Be5Fe (space group F-43m) by DFT-PBEsol => lattice constant a 5.790 Å, density 3.452 g/cm³, mean distance to the nearest neighbour 2.155 Å, shortest distance from Be to its first shell of neighbours 2.032 Å, longest distance from Be to its first shell of neighbours 2.507 Å [experiment: a = 5.884 Å (UNi5 type); Be5Fe (phase not stated): density = 3.289 g/cm³ (X-ray density)]
PbH3F2NOS (space group P-1), at 0.5 GPa by HSE06+D3 => mean electron effective mass 0.76 electron masses
Cs2TeCl4I2 (space group I4/m) by PET-OMat-S (machine-learned potential) => volume 42 Å³ per atom
Al<sub>4</sub>Se<sub>4</sub>TeS (space group #25) by DFT-HSE06 => calculated band gap 3.3 eV